DFT results

- CrVPbO$_4$ (No. 62): r²SCAN largest on-site spin moment 2.950 μB